Q: What does WC give for hexagonal Au$_{2}$Nb (P6/mmm) (at 3 GPa) (remark: doubtful)?
A: The average v$_{F}$ is 6.341 10⁵ m/s.

Q: What does DFT (LDA) give for moncheite (platinum ditelluride) (at 4.5 GPa) (remark: doubtful)?
A: The average v$_{F}$ is 6.171 10⁵ m/s.

Q: What does SCAN give for cubic Al$_{3}$Co (Pm$\bar{3}$m) (-2.4% [111] uniaxial strain) (remark: doubtful)?
A: The average v$_{F}$ is 5.938 10⁵ m/s.

Q: What does DFT-PBE give for L11 silver antimony telluride (remark: doubtful)?
A: The average v$_{F}$ is 6.273 10⁵ m/s.

Q: What does PW91 give for layered lithium nickel oxide (R$\bar{3}$m) (+1.5% equibiaxial strain in (0001), other strain components zero)?
A: The average v$_{F}$ is 1.566 10⁵ m/s, the spin polarization near the Fermi level is 100 % and the maximum site-projected spin moment is 0.789 μB.

Q: What does DFT-PBE give for rhombohedral Eu$_{2}$OTe (R$\bar{3}$m) (+0.8% [11$\bar{2}$0] uniaxial strain)?
A: The average v$_{F}$ is 1.450 10⁵ m/s, the maximum site-projected spin moment is 6.600 μB, the energy relative to the unstrained structure is 0.155 meV atom⁻¹ and the uniaxial tensile stress (negative in compression) is 0.314 GPa.

Task: estimate the DFT-PBE result for orthorhombic Si$_{2}$TiV (Pmmm) (remark: doubtful).
Answer: average v$_{F}$ 3.653 10⁵ m/s

Q: What does DFT-PBEsol give for GeTe (Fm-3m) (on the lattice of MnTe)?
A: The average v$_{F}$ is 6.992 10⁵ m/s.

Task: estimate the LAK result for hexagonal Ag$_{2}$Bi (P6/mmm).
Answer: average v$_{F}$ 8.739 10⁵ m/s

Task: estimate the DFT-PBE result for δ-tantalum nitride (remark: doubtful).
Answer: average v$_{F}$ 9.408 10⁵ m/s

Task: estimate the r²SCAN+rVV10 result for trigonal CNTaW (P3m1) (remark: doubtful).
Answer: average v$_{F}$ 4.501 10⁵ m/s

Task: estimate the BLYP result for tetragonal HNNi$_{2}$ (P$\bar{4}$m2) (at 8 GPa).
Answer: average v$_{F}$ 1.703 10⁵ m/s